{"compound": "surface reaction CH3OH* → CH2OH* + H* over Ir(111) at a Me-amd coverage of 2.5 per nm²", "system": "1.61 nm² cell, Me-amd: N,N'-dimethylacetamidinate", "method": "rev-vdW-DF2", "C-H distance in the transition state (breaking bond) [Å]": 1.49, "magnitude of the transition state's imaginary frequency (rigid slab) [cm-1]": 787, "net Bader charge on the adsorbate in the transition state [e]": -0.02, "zero-point correction to the forward barrier [eV]": -0.14}
{"compound": "alpha-Al2O3", "space_group": "R-3c", "system": "Zn on Al's site next to a vacancy of Al, charge -1, spin 3/2, about C1 symmetry, nucleus: O with 4 Al at 1.86 to 2.07 Å, 2.28 Å from the atom with the most spin", "method": "r2SCAN on HSE06 geometries", "remark": "the ground state is unsure", "quadrupole coupling eQVzz/h of ¹⁷O [MHz]": 3.25, "net spin on the atom (in its Voronoi cell) [electrons]": 0.143}
{"compound": "isolated W_ad on Rh(111) with a 1/4 ML O adlayer", "method": "r2SCAN+rVV10", "remark": "not checked against measurements; the adatom is metastable, as it's lower once it enters or rearranges the surface; it may sink or react before it hops; the slab's magnetism may be an artefact; the added element's arrangement is assumed", "hopping diffusion barrier in the easiest direction [eV]": 0.192}
{"compound": "bare Pnma-NiSi(010) (shortest cell edge along b)", "system": "C atom (bonded to 3 H and N; one of 2 alike) of intact adsorbed SiH3(NMe2), adsorbate coverage of 0.89 per nm²", "method": "r2SCAN+rVV10", "remark": "the thin slab distorts; the surface is metastable, as it has a lower form", "bond length C-H [Å]": 1.09, "bond length C-N [Å]": 1.48, "height above the adsorbate-free surface's top heavy atom [Å]": 2.5}
{"compound": "Ni3Si", "space_group": "Pm-3m", "system": "L12 structure, in tension along [111], other stresses relaxed", "method": "r2SCAN meta-GGA", "remark": "past the first instability in r2SCAN", "stiffness of the softest long-wavelength acoustic wave (at 10% tensile strain) [GPa]": 34.1, "stiffness of the softest long-wavelength acoustic wave (at 17.5% tensile strain) [GPa]": 4.0}
{"compound": "(101)-oriented alpha-cristobalite SiO2 with 4.9 Q3 Si-OH surface sites per nm²", "system": "band of the bend of CH bonded to two C and Ru (mixed with the C-C stretch of CH bonded to two C and Ru; the 4th highest in wavenumber of 8 such; 2 modes per cell) at the reacting site after the step Ru(chd)(CO)3 → Ru(chd)(CO)2* + CO (chd = 1,3-cyclohexadiene), computational cell 1.6 nm² in area", "method": "r2SCAN+rVV10", "remark": "such values missed their lab check in r2SCAN+rVV10; the product may have lower forms", "harmonic wavenumber (intensity-weighted mean) [cm-1]": 1100, "harmonic wavenumber with D in place of H [cm-1]": 818}
{"compound": "wurtzite AlN", "space_group": "P63mc", "system": "B on Al's site next to B on Al's site, charge +1, spin 1/2, about C1 symmetry, nucleus: Al with 4 N at 1.88 to 1.93 Å, 4.29 Å from the atom with the most spin", "method": "PBEsol on HSE06 geometries", "remark": "the isotropic part lacks core polarization", "isotropic ²⁷Al hyperfine coupling a [MHz]": 17.0, "axial ²⁷Al hyperfine coupling b (A∥ = a + 2b) [MHz]": 3.55}
{"compound": "α-quartz GeO2", "space_group": "P3_121", "system": "P(Ge)-Y(Ge) associate, charge 0, C1 symmetry, local vibrational mode: the 3rd highest of 9, mainly a stretch of O-P", "method": "r2SCAN meta-GGA", "remark": "may lie within the host's longitudinal optical band", "share of the mode's kinetic energy (on an O 1.56 Å from the defect's P)": 0.62, "share of the mode's kinetic energy (on the defect's P)": 0.21, "angle of the motion from the c axis (for the defect's P) [degrees]": 25}